First-principles data

Compound & Space group & Functional & Result \\
\hline
Sc$_2$ZrGa$_9$ & P4/mmm, tetragonal & DFT-r2SCAN & Bader partial charge averaged over Sc sites 1.40 e; Bader partial charge averaged over Zr sites 1.29 e; Bader partial charge averaged over Ga sites -0.45 e \\
TaVGe & P$\bar{6}$2m, hexagonal & DFT-r2SCAN & Ta-5d N(E$_F$) per eV per Ta atom 0.22; V-3d N(E$_F$) per eV per V atom 0.29; Ge-4s N(E$_F$) per eV per Ge atom 0.005; Ge-4p N(E$_F$) per eV per Ge atom 0.061 \\
In$_3$CrS$_6$ & R3, rhombohedral & DFT-r2SCAN & bulk modulus B 87 GPa \\
Co3NiN & Pm-3m & DFT-r2SCAN & imaginary part of the interband dielectric function at 0.5 eV 42; imaginary part of the interband dielectric function at 0.75 eV 38; imaginary part of the interband dielectric function at 1 eV 37; imaginary part of the interband dielectric function at 1.25 eV 27; imaginary part of the interband dielectric function at 1.5 eV 23; imaginary part of the interband dielectric function at 2 eV 18 \\
Ac(BH$_4$)$_3$ & Fm$\bar{3}$c, cubic & DFT-r2SCAN & E$_{form}$ -0.36 eV atom⁻¹ \\
TiV$_3$C$_2$As$_2$ & P3m1, trigonal & DFT-r2SCAN & ρλ product along the least favorable axis 21.1 ×10⁻¹⁶ Ω m² \\
MgCoZn$_{11}$ & C2/m, monoclinic & DFT-r2SCAN & bare plasma frequency ω$_{pl}$ 3.97 eV; Fermi-surface rms average of v$_F$ 4.93 ×10⁵ m/s; figure of merit ρ$_{0λ}$ 17.0 ×10⁻¹⁶ Ω m²; ħω_p,min 3.38 eV; maximum plasma frequency 4.26 eV; ρλ product along the best axis 15.1 ×10⁻¹⁶ Ω m² \\
Hf2CoRh & P4/mmm & DFT-r2SCAN & absolute value of eQV_zz/h at the cobalt nucleus 5.74 MHz; highest nuclear quadrupole resonance frequency of cobalt 1.23 MHz; electric field gradient (EFG) V$_{zz}$ at rhodium nuclei -4.86 ×10²¹ V/m²; η$_Q$(Rh) 0.00 \\
CaY$_2$Si$_3$O$_{10}$ & P$\bar{1}$, triclinic & DFT-r2SCAN & elastic modulus c$_{24}$ -1.0 GPa; elastic modulus c$_{25}$ 12.9 GPa; elastic modulus c$_{26}$ -6.9 GPa; elastic modulus c$_{34}$ 17.3 GPa; elastic modulus c$_{35}$ 1.3 GPa; elastic modulus c$_{36}$ -8.4 GPa \\
Ac$_2$FeInO$_6$ & C2/m, monoclinic & r2SCAN+U & electric field gradient (EFG) V$_{zz}$ at actinium nuclei -23.5 ×10²¹ V/m²; η$_Q$(Ac) 0.83 \\
K2NiF4-type Pr$_2$NiO$_4$ & - & r2SCAN+U & G 83.2 GPa; elastic modulus 214 GPa; Poisson coefficient 0.29; mass per unit volume 7.29 g/cm³; hydrostatic bulk modulus 167 GPa; A$_U$ 0.40 \\
Sr$_2$RhSi$_3$ & Fmmm, orthorhombic & DFT-r2SCAN & Fermi-level density of states 0.50 per eV per atom \\
Y$_3$Pd$_4$P$_4$ & Immm, orthorhombic & DFT-r2SCAN & imaginary part of the interband dielectric function at 0.5 eV 31; imaginary part of the interband dielectric function at 0.75 eV 24; imaginary part of the interband dielectric function at 1 eV 18; imaginary part of the interband dielectric function at 1.25 eV 13; imaginary part of the interband dielectric function at 1.5 eV 12; imaginary part of the interband dielectric function at 2 eV 13 \\
Hf$_6$CoGe$_2$ & P$\bar{6}$2m, hexagonal & DFT-r2SCAN & ⟨ε$_2$^inter⟩ (800–2500 nm) 32 \\
Ba$_3$SrTe$_4$ & Cmmm, orthorhombic & r2SCAN+rVV10 & hole effective mass along the c axis 0.64 mₑ; hole eff. mass (b direction) 0.65 mₑ; hole eff. mass (a direction) 0.67 mₑ \\
NH$_4$SbF$_6$ & C2/c, monoclinic & r2SCAN+rVV10 shifted to the HSE06 gap & threshold energy for direct absorption of 1 per micrometer 7.98 eV; calculated absorption onset relative to the band gap 0.30 eV; threshold energy for direct absorption of 10 per micrometer 8.34 eV; coefficient of direct absorption for 589 nm light 0.00 per μm; ideal solar conversion efficiency of a 0.5 micron thick PV cell without phonon-assisted absorption 0.0 % \\
AgP$_2$Se$_6$ & C2/c, monoclinic & r2SCAN+rVV10 & ρλ product along the least favorable axis 150 ×10⁻¹⁶ Ω m² \\
HgMnTeO$_6$ & P312, trigonal & r2SCAN+U & in-plane electron effective mass m*$_{ab}$ 0.33 mₑ; conduction-band effective mass along c 0.44 mₑ \\
SrCaCu & C2/m, monoclinic & DFT-r2SCAN & unscreened free-carrier plasma energy ħω_p 3.50 eV; lowest principal unscreened plasma frequency 3.02 eV; first (lowest) plasmon energy 8.74 eV; −Re(ε)/Im(ε) at a wavelength of 633 nm 1.4; fraction of incident sunlight absorbed by an opaque specimen 30 %; visible light transmittance of a 10 nm film 56 % \\
Sm5Ga3 & P4/ncc & DFT-r2SCAN & Bader partial charge averaged over Sm sites 1.10 e; Bader partial charge averaged over Ga sites -1.83 e \\
La$_2$ZnSi$_3$ & Fmmm, orthorhombic & DFT-r2SCAN & G 65.1 GPa; elastic modulus 157 GPa; Poisson coefficient 0.20; mass per unit volume 5.42 g/cm³; hydrostatic bulk modulus 86.9 GPa; A$_U$ 0.18 \\
Sc$_{10}$Ga$_3$Te$_3$ & P$\bar{6}$2m, hexagonal & DFT-r2SCAN & magnetic moment 0.00 μB/atom \\
Na2Ti4O9 & C2/m & r2SCAN shifted to the HSE06 gap & refractive index in the long-wavelength limit 2.03; high-frequency dielectric constant 4.11; refractive index n (λ = 589 nm) 2.08; birefringence Δn at long wavelengths 0.081; optical anisotropy Δn (589 nm) 0.084; Abbe no. 26 \\
Ta2W2O11 & C2 & r2SCAN shifted to the HSE06 gap & refractive index at 589 nm approximately along c* 1.95; refractive index n$_b$ at 589 nm 1.96; 589 nm refractive index along an indicatrix axis inclined at 8° to a 2.01 \\
AgPb2BrCl4 & C2/m & r2SCAN+rVV10 shifted to the HSE06 gap & refractive index at 28° from [001] at a wavelength of 589 nm 2.20; 589 nm refractive index along an indicatrix axis inclined at 49° to a 2.33; refractive index n$_b$ at 589 nm 2.35 \\
CaMnO$_2$ & R$\bar{3}$m, rhombohedral & r2SCAN+U & number of electrons in occupied 3d states per Mn atom 5.2; occupied Mn 3d band centre relative to the VBM -2.54 eV; number of electrons in occupied 2p states per O atom 5.3; occupied O 2p band centre relative to the VBM -2.95 eV \\
C$_{10}$H$_{10}$N$_4$OS & P$\bar{1}$, triclinic & r2SCAN+rVV10 & energy above hull (E$_{hull}$) 248 meV/atom; cohesive energy 4.88 eV atom⁻¹; mass per unit volume 1.54 g/cm³ \\
Ag$_5$ZnSb & P4/mmm, tetragonal & DFT-r2SCAN & absolute value of eQV_zz/h at the antimony nucleus 67.5 MHz; highest nuclear quadrupole resonance frequency of antimony 20.2 MHz \\
Ti$_2$WRh$_9$ & P4/mmm, tetragonal & DFT-r2SCAN & electric field gradient (EFG) V$_{zz}$ at titanium nuclei 0.29 ×10²¹ V/m²; η$_Q$(Ti) 0.00; absolute value of eQV_zz/h at the titanium nucleus 1.74 MHz; highest nuclear quadrupole resonance frequency of titanium 0.373 MHz; electric field gradient (EFG) V$_{zz}$ at tungsten nuclei -1.82 ×10²¹ V/m²; η$_Q$(W) 0.00 \\
La3Pd4Zn4 & C2/m & DFT-r2SCAN & ⟨V$_{Bader}$⟩(La) 22.7 Å3; ⟨V$_{Bader}$⟩(Pd) 24.2 Å3; ⟨V$_{Bader}$⟩(Zn) 17.2 Å3 \\
Ba2CuN2 & I4/mmm & DFT-r2SCAN & absolute value of eQV_zz/h at the copper nucleus 65.6 MHz; highest nuclear quadrupole resonance frequency of copper 32.8 MHz; electric field gradient (EFG) V$_{zz}$ at nitrogen nuclei -1.39 ×10²¹ V/m²; η$_Q$(N) 0.00; absolute value of eQV_zz/h at the nitrogen nucleus 0.689 MHz; highest nuclear quadrupole resonance frequency of nitrogen 0.517 MHz \\
Se$_3$S$_2$ & Cc, monoclinic & r2SCAN+rVV10 & effective mass of holes along c* 0.80 mₑ; hole eff. mass (a direction) 3.4 mₑ; hole eff. mass (b direction) 9.2 mₑ \\